First-principles data

Crystal, Symmetry, Case, Theory, Remark, Result
wurtzite ZnO, P63mc, "Na on Zn's site next to interstitial H, charge 0, Cs symmetry, local vibrational mode: the highest of 4, mainly a stretch of O-H", RPBE at r2SCAN's lattice, -, harmonic vibrational frequency 3499 cm^-1
monoclinic gallium(III) oxide, -, "tin substitutional on gallium paired with a carbon substitutional on oxygen, charge +1, at a 3-fold site of O and a 6-fold site of Ga, Cs symmetry, local vibrational mode: the only one, mainly a stretch of Sn-C", RPBE at r2SCAN's lattice, "its lab check passed, but had no case like this; may lie within the host's longitudinal optical band", harmonic vibrational frequency 828 cm^-1
clean AlAs(110), -, "band of the umbrella of CH3 bonded to C (3 modes per cell) at the reacting site after the step AsH2C(CH3)3(g) → AsHC(CH3)3* + H* (at two bonded surface atoms (bare Al and bare As)), simulation cell of 1.4 nm²", r2SCAN+rVV10, the product may have lower forms, intensity-weighted ⟨ν̃_harm⟩ 1379 cm^-1; harmonic vibrational frequency upon H-to-D isotopic substitution 1046 cm^-1
"aminated monoclinic HfO2(001), with 3.8 bridging NH2 and 3.8 bridging OH per nm²", -, "band of the rock of NH2 bonded to two Hf (4 modes per cell), simulation cell of 1.1 nm²", DFT-PBEsol, such values missed their lab check in r2SCAN+rVV10, intensity-weighted ⟨ν̃_harm⟩ 560 cm^-1
H-covered Si(001)-2×1, -, "band of the bend of SiH bonded to two Si (mixed with the bend of H bonded to two Si; the lower in wavenumber of 2 such; one mode per cell) at the reacting site after the step H* + H* → H2(g) (with both atoms from the first of two neighbouring top atoms that aren't dimerised (SiH-H and SiH-H); each site atom also has an outer H), 2.4 nm² cell", rev-vdW-DF2, the product may have lower forms, harmonic frequency 450 cm^-1
β-Si3N4(0001) with 6.0 NH2 and 6.0 NH per nm², -, "band of the N-H stretch of hydrogen-bonded NH bonded to two Si (the lower in wavenumber of 2 such; one mode per cell) at the reacting site after the step N-H* + SiMe3Cl → N-SiMe2Cl* + CH4, 1.5 nm² cell", rev-vdW-DF2, such values missed their lab check in r2SCAN+rVV10; the product may have lower forms, harmonic frequency 3045 cm^-1
2×1-reconstructed (100) face of germanium with each row consisting of identically oriented OH–Ge–Ge–H dimers, -, "band of the bend of OH bonded to Ge (the higher in wavenumber of 2 such; one mode per cell) at the reacting site after the step O-H* + HfCl4 → O-HfCl3* + HCl, simulation cell of 1.3 nm²", DFT-PBEsol, the product may have lower forms, harmonic frequency 1037 cm^-1
AlN(10-10) with NH2 and H coadsorbed one per site on all first-layer Al and N atoms respectively, -, "band of the bend of NH bonded to Al and Hf (the lower in wavenumber of 2 such; one mode per cell) at the reacting site after the step N-H* + HfCl4 → N-HfCl3* + HCl, simulation cell of 0.9 nm²", r2SCAN+rVV10, noisy force constants; the product may have lower forms, harmonic frequency 754 cm^-1
α-cristobalite SiO2(101) surface with 4.9 single silanol groups per nm², -, "band of the Mo-O stretch of O bonded to Mo and Si (mixed with the Si-O stretch of O bonded to Mo and Si; one mode per cell) at the reacting site after the step O-MoCl4* + H2O + H2O → O-MoCl3(OH)* + HCl + H2O (earlier: MoCl5 binds at O-H and loses Cl as HCl), simulation cell of 1.6 nm²", DFT-PBEsol, such values missed their lab check in r2SCAN+rVV10; the product may have lower forms, harmonic frequency 971 cm^-1
gaseous Lu(OH)⁺, -, "doublet, cation of: hydroxolutetium", ωB97X-D3(BJ), -, harmonic wavenumber of normal mode 1 of 4 in order of increasing frequency 463 cm^-1; harmonic wavenumber of normal mode 2 of 4 in order of increasing frequency 476 cm^-1; harmonic wavenumber of normal mode 3 of 4 in order of increasing frequency 762 cm^-1; harmonic wavenumber of normal mode 4 of 4 in order of increasing frequency 3929 cm^-1
wurtzite gallium nitride, P63mc, "fluorine substitutional on nitrogen paired with a boron substitutional on gallium, charge 0, C3v symmetry, local vibrational mode: the 3rd highest of 5", PBEsol at r2SCAN's lattice, may lie within the host's longitudinal optical band, harmonic vibrational frequency 762 cm^-1
monoclinic zirconium dioxide, P21/c, "hydrogen interstitial paired with a lanthanum substitutional on zirconium, charge -2, C1 symmetry, local vibrational mode: the 2nd highest of 3", RPBE at r2SCAN's lattice, -, harmonic wavenumber for a supercell of 72 lattice sites with single-k-point sampling 1218 cm^-1